Q: What does r2SCAN+rVV10 give for a bilayer of HfSSe (Se-Hf-S from the bottom) on GaSe with its upper layer shifted 5/12 of the cell's long diagonal from AbbA AcB stacking (stacking written bottom first, anion sites capitalized, strained to a common cell, AbbA BaC stacking sits at 1/3) (remark: not checked against measurements)?
A: The energy relative to AbbA BaC stacking is 5.69 meV per unit cell, the interlayer spacing between the facing atomic planes is 3.330 Å and the electrostatic potential step (vacuum above minus below) is 43.2 mV.